Computed values

Q: What does HSE06 give for a Sc atom occupying a Ga lattice site adjacent to a Fe atom occupying a Ga lattice site (Sc_{Ga}–Fe_{Ga}) in hexagonal gallium nitride (charge +1, spin 2, about C1 symmetry, nucleus: Ga with 4 N at 1.92 to 1.98 Å, 3.23 Å from the atom with the most spin) (remark: the isotropic part lacks core polarization)?
A: The A_iso(⁶⁹Ga) is 15.1 MHz and the axial hyperfine coupling constant b of ⁶⁹Ga (with A∥ = a + 2b) is 1.82 MHz.